Crystal; Space group; Functional; Mean linear thermal expansion at 300 K by HSE06 [10⁻⁶/K]; Mean linear thermal expansion from 300 to 1000 K by HSE06 [10⁻⁶/K]; Mean Grüneisen parameter at 300 K by HSE06; Thermal pressure coefficient at 300 K by HSE06 [MPa/K]
ZnWN2; R3m; hybrid HSE06, quasi-harmonic to first order; 4.9; 6.1; 1.40; 4.01